Computed values

* ordered Ge₀.₅Si₀.₅O₂ (space group I4₁md): HSE06@PBE computed energy band gap 4.59 eV
* O1 S5 Y4 (space group Cm): HSE06@PBE computed energy band gap 2.96 eV
* 2H-WTe₂: HSE06 computed energy band gap 1.17 eV; vs observed: WTe2 (1T'): band gap 0.06 eV (monolayer, film, epitaxial, approximate, spin-orbit gap, STS and ARPES)
* Ir2PtNiSi4 (space group Pm): AM05 computed energy band gap 0.00 eV
* ordered Hf₀.₅Ti₀.₅Sb₀.₅P₀.₅ (space group P3m1), P3m1 configuration, 25% heteroatomic pairs: r²SCAN computed energy band gap 0.00 eV
* Al10 Mo1 Nb1 (space group R3̄): WC computed energy band gap 0.00 eV
* HfZrTi2S8 (space group C2/m): r²SCAN computed energy band gap 0.15 eV
* Bi2Te3 (space group R-3m), at 4.5 GPa: PBE+D3(BJ) computed energy band gap 0.23 eV; vs observed: Bi2Te3 (tetradymite-type, R-3m) at ambient pressure: band gap 0.13 eV (300 K)
* HfNb2TiO8 (space group Cmm2), -3% uniaxial strain along [001]: PBEsol computed energy band gap 0.00 eV
* BaCaZr2O6 (space group P4/mmm): HSE06@PBE computed energy band gap 5.14 eV
* K2PtH4 (space group I4/mmm), -2.4% uniaxial strain along [100], other dimensions held: r²SCAN computed energy band gap 2.98 eV
* Ge3Si (space group P3m1): B3PW91 computed energy band gap 1.13 eV
* Hf2 Se3 Te3 Zr1 (space group Cm), +2% [010] uniaxial strain: PBE+D3(BJ) computed energy band gap 0.00 eV
* S5 Se1 Sn3 (space group P3m1): PBE0@PBE computed energy band gap 2.16 eV
* ordered Sn₀.₅Ge₀.₅O₂ (space group P2₁/c), +1% isotropic strain within the (001) plane: vdW-DF2 (remark: doubtful: the gap is so narrow that the bands may be crossed or inverted) computed energy band gap 0.08 eV
* Mo1 Se9 W2 (space group Cmmm): HSE06 computed energy band gap 0.00 eV